CH3C(CH)(CH3)NH2/Ru(0001); rev-vdW-DF2; minimum adsorbate–surface C–Ru distance 2.07 Å; minimum adsorbate–surface N–Ru distance 2.22 Å; C–H bond length in the adsorbate 1.16 Å; longest C-C bond length in the adsorbate 1.54 Å; C–N bond length in the adsorbate 1.52 Å